DFT results

## MgO (Fm-3m, No. 225)
B1WC results
calculated widest DOS gap near the Fermi level E_F: 6.342 eV
calculated HOMO-LUMO energy gap ΔE_HL: 6.342 eV
experiment: band gap 7.5 eV (rocksalt, direct)

## Sn3GeO8 (Cm, No. 8), neutral vacancy on the Sn sublattice (VSn) (site 2 of 3), simulation box of 36 atoms
r2SCANh results
remark: doubtful
calculated widest DOS gap near the Fermi level E_F: 1.034 eV